Calculated properties

compound & system & theory & remark & result \\
\hline
low-cristobalite SiO₂ (101) facet terminated by single silanols at 4.9/nm² & Si atom (in a molecule with no bond to the surface; bonded to 3 O and C) of intact adsorbed SiPh(OMe)3, adsorbed at a surface density of 0.61 × 10¹⁴ per cm² & PBEsol ΔSCF on r2SCAN+rVV10 geometries & not checked against measurements & core-level Si 2p3/2 binding-energy shift (relative to Si bonded to 3 O and C in gaseous SiPh(OMe)3) 0.88 eV \\
pristine α-Al₂O₃(0001) & Si atom (in SiH3; bonded to 3 H, and to O of the surface) of reacted SiH4 (split into SiH3 (on Al and O) and H (on Al)), adsorbed at a surface density of 0.73 × 10¹⁴ per cm² & HSE06 ΔSCF on r2SCAN+rVV10 geometries & not checked against measurements; other products may be lower & Si 2p3/2 XPS peak shift in binding energy, referenced to Si with 4 bonded H neighbours in SiH₄ vapour 0.03 eV \\
bare Ru(0001) & Si atom (in H3NSi3; bonded to H and N, and to 3 Ru of the surface) of reacted trisilylamine (split into H6NSi3 (on Ru) and 3 × H (on Ru)), coverage 0.99 per nm² & r2SCAN ΔSCF on r2SCAN+rVV10 geometries & not checked against measurements; other products may be lower & Si 2p3/2 XPS chemical shift vs. Si bonded to 3 H and N in the free SiH₃(NSi₂H₆) molecule, corrected by adding the work function of the surface without the adsorbate -2.12 eV; initial-state part of the Si 2p3/2 shift (relative to Si bonded to 3 H and N in gaseous SiH3(NSi2H6), after adding the adsorbate-free surface's work function) 1.09 eV; final-state (screening) part of the Si 2p3/2 shift (relative to Si bonded to 3 H and N in gaseous SiH3(NSi2H6), after adding the adsorbate-free surface's work function) -3.21 eV \\
bare monoclinic HfO2(-111) & Si atom (in SiH3; bonded to 3 H, and to O of the surface) of reacted Si2H6 (split into SiH3 (on O) and SiH3 (on Hf)), coverage 0.76 per nm² & r2SCAN ΔSCF on r2SCAN+rVV10 geometries & not checked against measurements; other products may be lower & chemical shift ΔEb of the silicon 2p3/2 binding energy relative to silicon bonded to 3 hydrogen atoms and to silicon in Si₂H₆ vapour 0.36 eV; initial-state Si 2p3/2 CLS vs. Si with 3 H and one Si as nearest neighbors in Si₂H₆ vapor 1.31 eV; final-state contribution to the Si 2p3/2 core-level shift relative to Si bonded to 3 H and Si in gas-phase Si₂H₆ -0.95 eV \\